Calculated properties

La5RuIr2 [Cm] was studied in r2SCAN meta-GGA, where its mean Bader basin volume (La) equals 30.5 Å³, its mean Bader basin volume (Ru) equals 32.1 Å³ and its mean Bader basin volume (Ir) equals 33.6 Å³.
Within r2SCAN+U, K5V3F14 (potassium vanadium fluoride) [Cccm] is found to have a mean Bader basin volume (K) of 19.4 Å³, a mean Bader basin volume (V) of 7.8 Å³ and a mean Bader basin volume (F) of 15.4 Å³.